Computed values

Q: What does PBEsol give for a neutral phosphorus vacancy in La₃NPBi (space group P2₁/m, monoclinic) (24 atoms/cell)?
A: The density of states within about 0.4 eV of the Fermi level is 0.422 states/eV per atom.